Relaxed structures from a DFT study of the reaction O-H* + Sn(tBu)(NMe2)3 → O-Sn(tBu)(NMe2)2* + HNMe2 (first ligand exchange) on hydroxylated α-Al2O3(0001), with 15.3 bridging OH per nm²

They can include metastable forms, forms that only their symmetry keeps from distorting, and reference structures, such as a clean host or a free molecule. Many lattices were held, and may come from another functional. Learned potentials proposed many of the starting structures, and made any amorphous part.

A slab (49 Al, 10 C, 48 H, 3 N, 84 O and 1 Sn atoms), relaxed in r2SCAN+rVV10 with the first 35 atoms held:
195
Lattice="12.5758 0 0 -6.2879 10.891 0 0 0 27.5" pbc="T T F"
Al 0.001 0 6
Al 8.085 1.556 6
Al 3.594 3.112 6
Al -0.897 4.668 6
Al 7.187 6.224 6
Al 2.696 7.78 6
Al -1.796 9.335 6
O 11.002 0.59 6.137
O 1.299 1.069 6.137
O 3.871 1.453 6.137
O 6.511 2.146 6.137
O 9.383 2.625 6.137
O -0.621 3.009 6.137
O 2.019 3.702 6.137
O 4.892 4.181 6.137
O 7.464 4.565 6.137
O -2.472 5.258 6.137
O 0.401 5.737 6.137
O 2.972 6.121 6.137
O 5.612 6.814 6.137
O -4.091 7.293 6.137
O -1.519 7.677 6.137
O 1.121 8.369 6.137
O 3.994 8.848 6.137
O 6.565 9.233 6.137
O -3.37 9.925 6.137
O -0.498 10.404 6.137
O 2.074 10.788 6.137
Al 5.39 1.038 7.002
Al 0.899 2.594 7.002
Al 8.984 4.149 7.002
Al 4.492 5.705 7.002
Al 0.001 7.261 7.002
Al -4.49 8.817 7.002
Al 3.594 10.373 7.002
Al 2.695 0.52 7.278
Al 10.78 2.075 7.279
Al 6.288 3.631 7.28
Al 1.797 5.186 7.279
Al -2.694 6.742 7.28
Al 5.391 8.298 7.279
Al 0.899 9.855 7.279
O 4.275 0.066 8.279
O 6.787 0.561 8.279
O 9.598 0.932 8.278
O -0.216 1.621 8.277
O 2.297 2.114 8.274
O 5.107 2.487 8.278
O 7.867 3.178 8.281
O 10.379 3.671 8.278
O 0.614 4.044 8.275
O 3.379 4.736 8.277
O 5.89 5.228 8.277
O 8.701 5.599 8.28
O -1.114 6.289 8.28
O 1.398 6.782 8.278
O 4.21 7.156 8.279
O 6.971 7.845 8.282
O -3.093 8.337 8.277
O -0.282 8.711 8.277
O 2.479 9.402 8.28
O 4.991 9.894 8.277
O -4.774 10.265 8.276
Al 0.003 -0.001 9.147
Al 2.697 7.778 9.15
Al -1.795 9.334 9.147
Al 8.085 1.556 9.151
Al 3.594 3.113 9.15
Al -0.897 4.665 9.154
Al 7.188 6.22 9.152
Al 5.385 1.039 9.609
Al 0.898 2.594 9.605
Al 8.98 4.152 9.609
Al 4.49 5.704 9.607
Al -0.001 7.26 9.607
Al -4.492 8.816 9.607
Al 3.589 10.373 9.606
O 2.209 3.59 10.448
O 8.359 0.124 10.462
O 11.185 0.475 10.464
O 1.109 0.96 10.456
O 3.869 1.677 10.463
O 6.686 2.033 10.478
O 9.192 2.519 10.462
O -0.623 3.23 10.455
O 4.705 4.076 10.46
O 7.462 4.788 10.464
O -2.285 5.141 10.472
O 0.211 5.63 10.46
O 2.971 6.348 10.459
O 5.797 6.7 10.47
O 8.3 7.187 10.466
O -1.519 7.9 10.461
O 1.305 8.259 10.464
O 3.806 8.746 10.463
O 6.565 9.455 10.463
O -3.189 9.81 10.465
O -0.683 10.296 10.457
Al 2.693 0.521 11.391
Al 10.78 2.073 11.371
Al 6.278 3.627 11.396
Al 1.796 5.181 11.377
Al -2.688 6.737 11.382
Al 5.391 8.296 11.381
Al 0.898 9.854 11.381
Al 12.555 0.018 11.712
Al 8.06 1.579 11.72
Al 3.563 3.12 11.718
Al -0.904 4.683 11.73
Al 7.17 6.242 11.718
Al 2.671 7.798 11.716
Al -1.818 9.356 11.71
O 6.942 0.442 12.612
H 4.8 0.622 12.649
O 9.607 1.1 12.564
O -0.412 1.546 12.616
O 2.428 1.999 12.589
H 0.352 2.154 12.589
O 5.094 2.696 12.611
O 7.669 3.101 12.629
O -2.035 3.546 12.606
H 8.425 3.715 12.636
O 0.641 4.221 12.551
O 3.17 4.659 12.605
O 6.054 5.111 12.612
H 3.93 5.266 12.617
O 8.712 5.768 12.569
O -1.316 6.209 12.632
O 1.538 6.673 12.593
H -0.55 6.811 12.644
O 4.213 7.333 12.568
O 6.766 7.764 12.63
O -2.933 8.219 12.614
O -0.278 8.885 12.567
O 2.273 9.322 12.626
O 5.15 9.776 12.615
H 3.026 9.94 12.642
O -4.773 10.44 12.579
O -2.222 10.876 12.6
H 7.521 8.38 12.653
H 7.362 0.148 13.425
H -1.605 3.227 13.404
H 6.477 4.768 13.406
H 1.877 6.349 13.431
H -2.495 7.913 13.414
H 5.593 9.479 13.416
H 9.76 1.394 13.463
H 2.691 1.765 13.498
H 5.109 3.112 13.484
H 0.931 4.321 13.472
H 8.869 6.06 13.467
H 4.353 7.665 13.455
H -0.114 9.179 13.463
H -4.614 10.802 13.453
H 3.618 5.82 14.768
H 5.363 5.993 14.832
H 0.125 2.521 14.896
H 5.014 1.418 15.008
H -0.805 4.022 15.038
H -2.006 10.717 14.962
C 4.495 5.611 15.383
H 0.226 6.074 15.384
C 4.296 0.77 15.517
N 2.954 1.358 15.475
C 0.001 3.428 15.494
N 1.223 4.232 15.478
H -4.27 10.367 15.459
N 4.619 4.169 15.579
H 6.714 4.161 15.718
C 1.989 0.415 16.033
H 0.971 0.811 15.978
C 0.944 5.554 16.036
H 1.852 6.162 16.086
Sn 2.889 3.273 16.265
C 5.84 3.869 16.319
H 4.425 6.175 16.332
H 4.65 0.568 16.544
H 5.93 2.798 16.515
H -0.344 3.154 16.506
H 0.502 5.522 17.048
H 2.195 0.139 17.083
H 5.92 4.404 17.282
C 2.797 3.289 18.486
H 1.061 1.959 18.611
H 0.648 3.68 18.587
H 4.184 4.975 18.65
H 2.481 5.453 18.594
H 3.546 1.248 18.727
H 4.814 2.482 18.756
C 1.381 2.951 18.944
C 3.782 2.267 19.046
C 3.174 4.691 18.961
H 1.339 2.957 20.044
H 3.741 2.283 20.147
H 3.149 4.727 20.061

A slab (49 Al, 8 C, 41 H, 2 N, 84 O and 1 Sn atoms), relaxed in r2SCAN+rVV10 with the first 35 atoms held:
185
Lattice="12.5758 0 0 -6.2879 10.891 0 0 0 27.5" pbc="T T F"
Al 0.001 0 6
Al 8.085 1.556 6
Al 3.594 3.112 6
Al -0.897 4.668 6
Al 7.187 6.224 6
Al 2.696 7.78 6
Al -1.796 9.335 6
O 11.002 0.59 6.137
O 1.299 1.069 6.137
O 3.871 1.453 6.137
O 6.511 2.146 6.137
O 9.383 2.625 6.137
O -0.621 3.009 6.137
O 2.019 3.702 6.137
O 4.892 4.181 6.137
O 7.464 4.565 6.137
O -2.472 5.258 6.137
O 0.401 5.737 6.137
O 2.972 6.121 6.137
O 5.612 6.814 6.137
O -4.091 7.293 6.137
O -1.519 7.677 6.137
O 1.121 8.369 6.137
O 3.994 8.848 6.137
O 6.565 9.233 6.137
O -3.37 9.925 6.137
O -0.498 10.404 6.137
O 2.074 10.789 6.137
Al 5.391 1.038 7.002
Al 0.899 2.594 7.002
Al 8.984 4.149 7.002
Al 4.492 5.705 7.002
Al 0.001 7.261 7.002
Al -4.491 8.817 7.002
Al 3.594 10.373 7.002
Al 2.696 0.519 7.278
Al 10.78 2.075 7.28
Al 6.288 3.629 7.279
Al 1.797 5.187 7.28
Al -2.693 6.742 7.278
Al 5.389 8.301 7.279
Al 0.899 9.854 7.279
O 4.277 0.064 8.277
O 6.789 0.559 8.277
O 9.598 0.934 8.28
O -0.214 1.622 8.277
O 2.297 2.115 8.276
O 5.107 2.488 8.279
O 7.867 3.18 8.282
O 10.378 3.672 8.275
O 0.618 4.044 8.278
O 3.379 4.734 8.282
O 5.887 5.226 8.28
O 8.697 5.599 8.278
O -1.112 6.286 8.275
O 1.403 6.781 8.277
O 4.205 7.153 8.284
O 6.968 7.847 8.278
O -3.095 8.338 8.272
O -0.279 8.709 8.275
O 2.481 9.406 8.276
O 4.991 9.896 8.276
O -4.773 10.268 8.276
Al 3.592 3.109 9.148
Al -0.895 4.666 9.148
Al 7.184 6.225 9.141
Al -1.791 9.328 9.149
Al 0.002 0.002 9.151
Al 8.085 1.553 9.155
Al 2.693 7.786 9.154
Al 5.391 1.027 9.606
Al 0.897 2.598 9.61
Al 8.98 4.15 9.605
Al 4.483 5.706 9.608
Al 0.007 7.26 9.61
Al -4.49 8.822 9.601
Al 3.59 10.378 9.611
O -0.632 3.231 10.445
O -1.528 7.887 10.44
O 8.362 0.122 10.47
O 11.189 0.484 10.465
O 1.117 0.966 10.463
O 3.869 1.666 10.456
O 6.696 2.033 10.46
O 9.189 2.524 10.469
O 2.21 3.584 10.471
O 4.699 4.074 10.471
O 7.455 4.795 10.467
O -2.289 5.142 10.464
O 0.219 5.635 10.468
O 2.973 6.324 10.491
O 5.791 6.71 10.471
O 8.301 7.185 10.451
O 1.325 8.252 10.455
O 3.808 8.746 10.458
O 6.571 9.467 10.452
O -3.181 9.803 10.461
O -0.682 10.29 10.457
Al 2.702 0.494 11.379
Al 10.777 2.079 11.383
Al 6.283 3.626 11.362
Al 1.795 5.178 11.437
Al -2.689 6.735 11.371
Al 5.396 8.339 11.382
Al 0.904 9.839 11.399
Al -0.011 0.042 11.723
Al 8.059 1.579 11.728
Al 3.555 3.085 11.71
Al -0.902 4.678 11.711
Al 7.179 6.264 11.694
Al 2.701 7.771 11.72
Al -1.799 9.34 11.718
O 5.121 2.666 12.544
O 0.628 4.202 12.536
H -0.567 6.845 12.546
O -0.263 8.891 12.52
O 6.93 0.45 12.594
H 4.851 0.556 12.63
O 9.601 1.116 12.571
O -0.418 1.564 12.623
O 2.45 1.961 12.612
H 0.319 2.202 12.632
O 7.638 3.123 12.62
O -2.043 3.565 12.605
H 8.396 3.734 12.648
O 5.985 5.168 12.599
O 8.696 5.767 12.57
O -1.306 6.214 12.614
O 4.253 7.441 12.624
O 6.786 7.78 12.604
O -2.936 8.21 12.596
H 7.537 8.399 12.63
O 2.293 9.297 12.635
O 5.146 9.811 12.588
O -4.763 10.421 12.559
O -2.215 10.862 12.62
O 3.175 4.584 12.677
H 4.029 5.036 12.678
H 4.661 6.574 12.728
O 1.607 6.67 12.669
H 3.054 9.906 12.656
H 7.234 0.131 13.447
H 2.869 1.661 13.424
H -1.633 3.272 13.424
H 6.362 4.869 13.434
H -2.539 7.945 13.431
H 5.486 9.439 13.406
H 9.777 1.371 13.478
H 5.343 2.792 13.466
H 0.786 4.406 13.496
H 8.831 6.095 13.46
H -0.025 8.688 13.459
H -4.596 10.681 13.465
Sn 1.766 6.705 14.637
H 5.217 6.479 14.69
H 4.144 8.83 14.791
H -1.094 5.111 14.976
H 2.87 3.908 15.127
N 0.984 4.827 15.126
H -1.409 7.011 15.095
N 0.335 8.182 15.073
H 1.713 9.762 15.081
H 1.509 2.818 15.37
H 0.033 10.22 15.428
H -0.585 3.519 15.549
H 4.446 5.103 15.515
H -1.64 8.724 15.49
C 1.902 3.815 15.623
C -0.368 4.598 15.611
C 4.718 6.157 15.605
C -0.971 7.858 15.624
C 0.805 9.453 15.602
C 4.017 8.518 15.829
C 3.54 7.071 15.928
H 4.991 8.598 16.334
H 3.338 9.212 16.326
H 5.448 6.241 16.423
H 2.048 3.84 16.716
H -0.531 4.897 16.659
H -0.957 7.626 16.702
H 1.005 9.442 16.688
C 3.004 6.787 17.332
H 2.73 5.738 17.47
H 2.132 7.404 17.574
H 3.785 7.024 18.069

A slab (49 Al, 8 C, 41 H, 2 N, 84 O and 1 Sn atoms), relaxed in r2SCAN+rVV10 with the first 35 atoms held:
185
Lattice="12.5758 0 0 -6.2879 10.891 0 0 0 27.5" pbc="T T F"
Al 0.001 0 6
Al 8.085 1.556 6
Al 3.594 3.112 6
Al -0.897 4.668 6
Al 7.187 6.224 6
Al 2.696 7.78 6
Al -1.796 9.335 6
O 11.002 0.59 6.137
O 1.299 1.069 6.137
O 3.871 1.453 6.137
O 6.511 2.146 6.137
O 9.383 2.625 6.137
O -0.621 3.009 6.137
O 2.019 3.702 6.137
O 4.892 4.181 6.137
O 7.464 4.565 6.137
O -2.472 5.258 6.137
O 0.401 5.737 6.137
O 2.972 6.121 6.137
O 5.612 6.814 6.137
O -4.091 7.293 6.137
O -1.519 7.677 6.137
O 1.121 8.369 6.137
O 3.994 8.848 6.137
O 6.565 9.233 6.137
O -3.37 9.925 6.137
O -0.498 10.404 6.137
O 2.074 10.789 6.137
Al 5.391 1.038 7.002
Al 0.899 2.594 7.002
Al 8.984 4.149 7.002
Al 4.492 5.705 7.002
Al 0.001 7.261 7.002
Al -4.491 8.817 7.002
Al 3.594 10.373 7.002
Al 2.696 0.519 7.278
Al 10.78 2.075 7.28
Al 6.288 3.629 7.279
Al 1.797 5.187 7.28
Al -2.693 6.742 7.278
Al 5.389 8.301 7.28
Al 0.9 9.854 7.279
O 4.277 0.064 8.278
O 6.789 0.559 8.277
O 9.598 0.934 8.28
O -0.214 1.622 8.277
O 2.297 2.115 8.276
O 5.107 2.488 8.279
O 7.867 3.18 8.282
O 10.378 3.672 8.275
O 0.619 4.044 8.278
O 3.379 4.734 8.282
O 5.887 5.226 8.28
O 8.697 5.599 8.278
O -1.112 6.286 8.275
O 1.403 6.78 8.277
O 4.205 7.153 8.285
O 6.968 7.847 8.278
O -3.095 8.338 8.272
O -0.279 8.708 8.275
O 2.481 9.405 8.277
O 4.991 9.896 8.276
O -4.772 10.268 8.276
Al 0.002 0.002 9.15
Al 3.592 3.109 9.148
Al -0.895 4.666 9.147
Al 7.184 6.225 9.141
Al -1.791 9.327 9.149
Al 8.086 1.553 9.155
Al 2.693 7.786 9.154
Al 5.391 1.027 9.606
Al 0.897 2.598 9.61
Al 8.98 4.15 9.605
Al 4.482 5.706 9.608
Al 0.008 7.26 9.61
Al -4.49 8.822 9.601
Al 3.59 10.378 9.611
O -0.632 3.231 10.444
O -1.528 7.888 10.441
O 8.362 0.122 10.47
O 11.189 0.485 10.464
O 1.117 0.966 10.463
O 3.869 1.666 10.456
O 6.696 2.033 10.46
O 9.189 2.524 10.468
O 2.21 3.584 10.471
O 4.699 4.074 10.472
O 7.456 4.795 10.467
O -2.289 5.143 10.464
O 0.219 5.635 10.467
O 2.973 6.324 10.491
O 5.791 6.709 10.471
O 8.301 7.186 10.451
O 1.325 8.252 10.456
O 3.809 8.746 10.459
O 6.571 9.468 10.451
O -3.18 9.803 10.461
O -0.681 10.29 10.457
Al 2.702 0.494 11.378
Al 10.777 2.079 11.383
Al 6.283 3.626 11.362
Al 1.794 5.177 11.438
Al -2.689 6.735 11.371
Al 5.397 8.339 11.382
Al 0.905 9.839 11.399
Al -0.011 0.043 11.722
Al 8.059 1.579 11.727
Al 3.556 3.085 11.71
Al -0.904 4.678 11.71
Al 7.18 6.265 11.694
Al 2.702 7.77 11.721
Al -1.799 9.34 11.719
O 5.121 2.666 12.545
O 0.626 4.201 12.535
H -0.567 6.844 12.548
O -0.262 8.891 12.522
O 6.931 0.45 12.594
H 4.852 0.557 12.63
O 9.601 1.117 12.571
O -0.417 1.564 12.622
O 2.451 1.961 12.613
H 0.319 2.204 12.631
O 7.638 3.123 12.62
O -2.044 3.565 12.605
H 8.397 3.733 12.647
O 5.988 5.169 12.601
O 8.697 5.767 12.57
O -1.307 6.214 12.616
O 4.254 7.441 12.625
O 6.786 7.781 12.604
O -2.935 8.21 12.598
H 7.537 8.401 12.631
O 2.294 9.297 12.634
O 5.146 9.813 12.586
O -4.763 10.422 12.559
O -2.215 10.863 12.62
O 3.175 4.585 12.677
H 4.027 5.04 12.674
H 4.668 6.577 12.736
O 1.606 6.67 12.669
H 3.055 9.906 12.656
H 7.237 0.131 13.447
H 2.87 1.66 13.423
H -1.632 3.272 13.423
H 6.37 4.865 13.432
H -2.537 7.944 13.431
H 5.486 9.447 13.407
H 9.775 1.376 13.477
H 5.343 2.794 13.466
H 0.768 4.408 13.498
H 8.835 6.094 13.46
H -0.027 8.691 13.461
H -4.598 10.684 13.464
Sn 1.76 6.696 14.638
H 5.175 6.345 14.706
H 4.216 8.738 14.761
H 2.818 3.855 15.044
H -1.114 5.129 15.011
N 0.962 4.822 15.124
H -1.412 7.032 15.148
N 0.343 8.185 15.08
H 1.742 9.747 15.058
H 1.446 2.806 15.385
H 0.073 10.231 15.423
H -1.618 8.749 15.535
H -0.613 3.543 15.605
C 1.879 3.796 15.596
C -0.382 4.619 15.642
H 4.375 5.032 15.605
C 4.679 6.08 15.641
C 0.836 9.454 15.594
C -0.954 7.879 15.662
C 4.057 8.468 15.807
C 3.532 7.041 15.935
H 5.021 8.534 16.332
H 3.389 9.199 16.264
H 5.424 6.181 16.446
H 2.085 3.838 16.679
H -0.521 4.941 16.686
H -0.92 7.653 16.741
H 1.049 9.448 16.677
C 2.974 6.802 17.338
H 2.643 5.771 17.486
H 2.134 7.467 17.567
H 3.761 7.005 18.078

A slab (49 Al, 8 C, 41 H, 2 N, 84 O and 1 Sn atoms), relaxed in r2SCAN+rVV10 with the first 35 atoms held:
185
Lattice="12.5758 0 0 -6.2879 10.891 0 0 0 27.5" pbc="T T F"
Al 0.001 0 6
Al 8.085 1.556 6
Al 3.594 3.112 6
Al -0.897 4.668 6
Al 7.187 6.224 6
Al 2.696 7.78 6
Al -1.796 9.335 6
O 11.002 0.59 6.137
O 1.299 1.069 6.137
O 3.871 1.453 6.137
O 6.511 2.146 6.137
O 9.383 2.625 6.137
O -0.621 3.009 6.137
O 2.019 3.702 6.137
O 4.892 4.181 6.137
O 7.464 4.565 6.137
O -2.472 5.258 6.137
O 0.401 5.737 6.137
O 2.972 6.121 6.137
O 5.612 6.814 6.137
O -4.091 7.293 6.137
O -1.519 7.677 6.137
O 1.121 8.369 6.137
O 3.994 8.848 6.137
O 6.565 9.233 6.137
O -3.37 9.925 6.137
O -0.498 10.404 6.137
O 2.074 10.789 6.137
Al 5.391 1.038 7.002
Al 0.899 2.594 7.002
Al 8.984 4.149 7.002
Al 4.492 5.705 7.002
Al 0.001 7.261 7.002
Al -4.491 8.817 7.002
Al 3.594 10.373 7.002
Al 2.696 0.519 7.279
Al 10.78 2.075 7.279
Al 6.288 3.63 7.279
Al 1.797 5.187 7.28
Al -2.694 6.742 7.278
Al 5.39 8.299 7.279
Al 0.899 9.854 7.279
O 4.276 0.066 8.278
O 6.788 0.558 8.278
O 9.598 0.931 8.281
O -0.215 1.622 8.277
O 2.297 2.116 8.278
O 5.108 2.488 8.278
O 7.869 3.177 8.28
O 10.379 3.671 8.274
O 0.618 4.044 8.278
O 3.378 4.736 8.283
O 5.889 5.226 8.276
O 8.7 5.599 8.277
O -1.113 6.287 8.275
O 1.4 6.782 8.277
O 4.206 7.154 8.284
O 6.969 7.846 8.279
O -3.096 8.339 8.274
O -0.281 8.71 8.276
O 2.481 9.403 8.277
O 4.992 9.895 8.277
O -4.773 10.268 8.276
Al 0.003 0.002 9.146
Al -0.896 4.667 9.147
Al 7.187 6.221 9.145
Al 2.692 7.782 9.149
Al 8.085 1.553 9.153
Al 3.595 3.11 9.152
Al -1.794 9.331 9.15
Al 5.389 1.033 9.607
Al 0.9 2.602 9.61
Al 8.982 4.147 9.604
Al 4.482 5.704 9.61
Al 0 7.263 9.609
Al -4.489 8.819 9.603
Al 3.589 10.374 9.607
O -0.632 3.229 10.443
O -1.534 7.892 10.443
O 8.361 0.114 10.47
O 11.188 0.476 10.466
O 1.114 0.968 10.462
O 3.873 1.678 10.46
O 6.698 2.03 10.463
O 9.195 2.517 10.464
O 2.212 3.593 10.471
O 4.709 4.077 10.467
O 7.465 4.787 10.459
O -2.289 5.142 10.464
O 0.215 5.638 10.466
O 2.965 6.339 10.484
O 5.798 6.698 10.462
O 8.294 7.186 10.459
O 1.316 8.261 10.456
O 3.809 8.745 10.461
O 6.569 9.46 10.456
O -3.187 9.812 10.464
O -0.689 10.293 10.458
Al 2.701 0.517 11.379
Al 10.78 2.074 11.378
Al 6.295 3.623 11.376
Al 1.788 5.183 11.435
Al -2.696 6.738 11.372
Al 5.399 8.302 11.362
Al 0.889 9.844 11.4
Al -0.017 0.03 11.714
Al 8.067 1.566 11.723
Al 3.575 3.131 11.717
Al -0.911 4.679 11.708
Al 7.166 6.24 11.71
Al 2.676 7.786 11.711
Al -1.814 9.351 11.721
O 0.618 4.203 12.532
H -0.567 6.843 12.541
O 4.236 7.329 12.55
O -0.277 8.898 12.525
O 6.93 0.445 12.59
H 4.836 0.579 12.642
O 9.611 1.094 12.568
O -0.418 1.553 12.62
O 2.461 1.996 12.614
H 0.325 2.184 12.627
O 5.119 2.658 12.565
O 7.669 3.094 12.625
O -2.042 3.556 12.608
H 8.43 3.702 12.642
O 3.191 4.651 12.648
O 6.06 5.101 12.614
H 3.941 5.272 12.634
O 8.708 5.769 12.566
O -1.309 6.216 12.617
O 6.77 7.764 12.621
O -2.947 8.217 12.597
H 7.532 8.371 12.636
O 5.166 9.775 12.617
O -4.767 10.44 12.566
O -2.224 10.876 12.623
O 1.574 6.687 12.663
O 2.285 9.3 12.651
H 3.027 9.932 12.659
H 2.898 1.681 13.412
H -1.617 3.26 13.419
H 6.51 4.781 13.402
H 4.426 7.67 13.423
H -2.554 7.953 13.433
H 5.642 9.469 13.396
H 7.216 0.137 13.452
H 9.772 1.381 13.467
H 5.288 2.94 13.464
H 0.743 4.393 13.497
H 8.849 6.078 13.462
H -0.049 8.697 13.463
H -4.606 10.736 13.463
H 5.062 6.205 14.566
Sn 1.706 6.672 14.63
H 4.082 8.895 14.8
H 2.816 3.839 14.908
H -1.473 7.005 15.049
N 0.964 4.788 15.135
N 0.287 8.145 15.097
H -1.113 5.105 15.207
H 1.684 9.708 15.15
H 1.48 2.774 15.336
C 1.921 3.764 15.528
H -1.684 8.705 15.505
H 0.013 10.176 15.512
C 4.647 6.074 15.567
C -1.031 7.825 15.619
H -0.573 3.505 15.719
H 4.341 5.031 15.667
C 0.773 9.393 15.664
C -0.332 4.579 15.759
C 4.015 8.486 15.812
C 3.509 7.042 15.887
H 5.457 6.251 16.29
H 5.017 8.532 16.261
H 3.375 9.163 16.379
H 2.202 3.796 16.595
H -1.038 7.552 16.687
H 0.974 9.35 16.749
H -0.38 4.879 16.819
C 2.984 6.772 17.3
H 2.661 5.736 17.431
H 2.147 7.427 17.563
H 3.788 6.961 18.025

A slab (49 Al, 8 C, 41 H, 2 N, 84 O and 1 Sn atoms), relaxed in r2SCAN+rVV10 with the first 35 atoms held:
185
Lattice="12.5758 0 0 -6.2879 10.891 0 0 0 27.5" pbc="T T F"
Al 0.001 0 6
Al 8.085 1.556 6
Al 3.594 3.112 6
Al -0.897 4.668 6
Al 7.187 6.224 6
Al 2.696 7.78 6
Al -1.796 9.335 6
O 11.002 0.59 6.137
O 1.299 1.069 6.137
O 3.871 1.453 6.137
O 6.511 2.146 6.137
O 9.383 2.625 6.137
O -0.621 3.009 6.137
O 2.019 3.702 6.137
O 4.892 4.181 6.137
O 7.464 4.565 6.137
O -2.472 5.258 6.137
O 0.401 5.737 6.137
O 2.972 6.121 6.137
O 5.612 6.814 6.137
O -4.091 7.293 6.137
O -1.519 7.677 6.137
O 1.121 8.369 6.137
O 3.994 8.848 6.137
O 6.565 9.233 6.137
O -3.37 9.925 6.137
O -0.498 10.404 6.137
O 2.074 10.788 6.137
Al 5.39 1.038 7.002
Al 0.899 2.594 7.002
Al 8.984 4.149 7.002
Al 4.492 5.705 7.002
Al 0.001 7.261 7.002
Al -4.49 8.817 7.002
Al 3.594 10.373 7.002
Al 2.696 0.519 7.278
Al 10.78 2.075 7.28
Al 6.289 3.63 7.279
Al 1.797 5.188 7.281
Al -2.692 6.742 7.278
Al 5.389 8.301 7.28
Al 0.899 9.854 7.279
O 4.277 0.064 8.277
O 6.789 0.559 8.277
O 9.598 0.934 8.28
O -0.214 1.623 8.277
O 2.297 2.115 8.276
O 5.107 2.488 8.279
O 7.868 3.18 8.282
O 10.378 3.672 8.275
O 0.618 4.044 8.279
O 3.378 4.735 8.282
O 5.887 5.226 8.28
O 8.697 5.599 8.278
O -1.111 6.286 8.276
O 1.403 6.78 8.278
O 4.205 7.153 8.285
O 6.968 7.847 8.278
O -3.095 8.338 8.272
O -0.279 8.708 8.275
O 2.481 9.405 8.277
O 4.991 9.896 8.276
O -4.772 10.268 8.276
Al 0.002 0.002 9.15
Al 3.592 3.109 9.148
Al -0.895 4.666 9.149
Al 7.184 6.226 9.141
Al -1.791 9.327 9.149
Al 8.086 1.553 9.155
Al 2.693 7.785 9.155
Al 5.391 1.027 9.605
Al 0.897 2.598 9.611
Al 8.98 4.15 9.606
Al 4.482 5.706 9.608
Al 0.008 7.259 9.611
Al -4.49 8.822 9.601
Al 3.59 10.377 9.611
O -0.632 3.231 10.446
O -1.528 7.887 10.44
O 8.362 0.121 10.47
O 11.189 0.485 10.465
O 1.117 0.966 10.463
O 3.869 1.666 10.456
O 6.696 2.033 10.46
O 9.189 2.524 10.469
O 2.209 3.584 10.472
O 4.699 4.074 10.47
O 7.455 4.795 10.467
O -2.289 5.142 10.465
O 0.219 5.635 10.469
O 2.972 6.324 10.492
O 5.791 6.709 10.471
O 8.301 7.185 10.45
O 1.326 8.251 10.456
O 3.809 8.746 10.46
O 6.571 9.467 10.451
O -3.18 9.804 10.461
O -0.681 10.289 10.456
Al 2.702 0.494 11.379
Al 10.777 2.079 11.384
Al 6.284 3.626 11.361
Al 1.794 5.177 11.441
Al -2.689 6.735 11.371
Al 5.397 8.339 11.382
Al 0.905 9.838 11.399
Al -0.011 0.043 11.722
Al 8.059 1.579 11.728
Al 3.556 3.085 11.709
Al -0.904 4.678 11.713
Al 7.18 6.265 11.694
Al 2.702 7.769 11.722
Al -1.799 9.34 11.718
O 5.121 2.666 12.545
O 0.624 4.203 12.543
H -0.567 6.844 12.548
O -0.262 8.891 12.519
O 6.93 0.45 12.594
H 4.852 0.557 12.631
O 9.601 1.115 12.572
O -0.418 1.564 12.622
O 2.451 1.961 12.612
H 0.319 2.204 12.633
O 7.638 3.122 12.62
O -2.044 3.564 12.608
H 8.398 3.732 12.648
O 5.988 5.168 12.601
O 8.696 5.767 12.57
O -1.308 6.214 12.616
O 4.255 7.441 12.625
O 6.787 7.781 12.604
O -2.937 8.211 12.594
H 7.539 8.399 12.629
O 2.294 9.297 12.636
O 5.148 9.812 12.588
O -4.763 10.422 12.559
O -2.215 10.863 12.621
O 3.177 4.585 12.674
H 4.028 5.042 12.671
H 4.668 6.577 12.738
O 1.609 6.67 12.672
H 3.054 9.907 12.658
H 7.235 0.132 13.448
H 2.87 1.659 13.423
H -1.63 3.27 13.425
H 6.371 4.864 13.431
H -2.545 7.95 13.432
H 5.493 9.444 13.406
H 9.775 1.373 13.477
H 5.341 2.797 13.466
H 0.758 4.407 13.507
H 8.833 6.093 13.46
H -0.023 8.687 13.458
H -4.6 10.688 13.464
Sn 1.759 6.707 14.64
H 5.17 6.384 14.715
H 4.185 8.784 14.741
H 2.841 3.859 14.975
H -1.436 7.036 15.041
N 0.989 4.823 15.14
N 0.323 8.18 15.072
H 1.711 9.751 15.089
H -1.088 5.143 15.186
H 1.497 2.817 15.436
H 0.032 10.221 15.421
H -1.651 8.748 15.45
C 1.939 3.813 15.588
H 4.373 5.083 15.631
C -0.999 7.871 15.591
C 0.796 9.448 15.604
C 4.675 6.132 15.653
H -0.553 3.563 15.763
C -0.312 4.637 15.763
C 4.041 8.52 15.79
C 3.524 7.091 15.935
H 5.012 8.593 16.301
H 3.376 9.251 16.251
H 5.419 6.245 16.456
H 2.211 3.89 16.654
H -1.014 7.627 16.667
H 0.987 9.439 16.691
H -0.367 4.978 16.81
C 2.97 6.864 17.342
H 2.643 5.833 17.5
H 2.127 7.528 17.566
H 3.757 7.077 18.078
